First-principles data

Ti8Ni3Ru in P4/mmm
functional: r2SCAN meta-GGA
spectral reflectance R(λ) at 450 nm: 52 %
spectral reflectance R(λ) at 550 nm: 57 %
spectral reflectance R(λ) at 633 nm: 56 %
spectral reflectance R(λ) at 650 nm: 56 %

bismuth tin sulfide (Bi2Sn5S8) in P-3m1, 119Sn Mössbauer resonance
functional: r2SCAN+rVV10
mean isomer shift δ with respect to CaSnO3 or SnO2: 3.81 mm/s